Calculated properties

| formula | symmetry | case | theory | remark | principal ¹⁷⁷Hf hyperfine value (smallest in size) [MHz] | principal ¹⁷⁷Hf hyperfine value (middle in size) [MHz] | principal ¹⁷⁷Hf hyperfine value (largest in size) [MHz] |
|---|---|---|---|---|---|---|---|
| monoclinic hafnia | P21/c, monoclinic | complex formed by a Nb-on-Hf substitution and H in an interstitial position, charge -1, spin 1/2, about C1 symmetry, nucleus: Hf with 7 O at 2.07 to 2.26 Å, 3.5 Å from the atom with the most spin | HSE06 | hardly checked against measurements for such a metal; the isotropic part lacks core polarization | 6.95 | 7.44 | 7.61 |